DFT results

- amorphous SiO2 with 4.1 OH groups/nm², surface O atom (bonded to Si, and to Si of the adsorbate; 0.3 Å below the adsorbate-free surface's top heavy atom; one of 2 alike) beside the adsorbed product of the step O-H* + O-SiH(NMe2)2* → (O)2SiH(NMe2)* + HNMe2 (earlier: SiH(NMe2)3 binds at O-H and loses NMe2 as HNMe2), at a coverage of 0.69/nm²: r2SCAN on r2SCAN+rVV10 geometries (remark: one small patch, and a learned potential made the glass; the surface is metastable, as it has a lower form; the product may have lower forms) ground-state Bader charge of O -1.62 e, atoms-in-molecules (AIM) charge on O with the core vacancy present and its charge counted -0.90 e, initial-state ΔBE(O 1s) range across like atoms (max − min) 0.10 eV
- TiN(001)/m-HfO2(010)/TiN(001) stack, O atom (bonded to 3 Hf at 2.12 to 2.18 Å and 1 Ti at 2.25 Å; 5.1 Å from the defect's centre; 2.2 Å into the monoclinic HfO2(010) from the electrode's outer plane) at an O vacancy (4.2 Å into the monoclinic HfO2(010) from the electrode's outer plane) in a stack: r2SCAN (remark: one small model of the interface; the stack has a lower, rebuilt form; atoms move off their sites) ground-state Bader charge of O -1.40 e, electron gain Δn at the core-hole site (bands within ~1 eV of E_F) -0.01
- uncovered (111) face of iridium, O atom (bonded to H and C, and to Ir of the surface; donating an H bond to O) of intact adsorbed acetylacetone (enol), at a coverage of 0.98/nm²: r2SCAN on r2SCAN+rVV10 geometries ground-state Bader charge of O -1.17 e, atoms-in-molecules (AIM) charge on O with the core vacancy present and its charge counted -0.77 e, change in adsorbate Bader electron population from the ground state to the core-hole state (overestimates electron transfer) 0.65
- pristine MgO (100) facet, O atom (bonded to H and O, and to Mg of the surface; donating an H bond to O; one of 2 alike) of intact adsorbed H2O2, at a coverage of 0.71/nm²: r2SCAN on r2SCAN+rVV10 geometries (remark: less sure, as electrons probably drifted into a level that the hole pulls down) atoms-in-molecules (AIM) charge on O with the core vacancy present and its charge counted -0.43 e, change in adsorbate Bader electron population from the ground state to the core-hole state (overestimates electron transfer) 0.34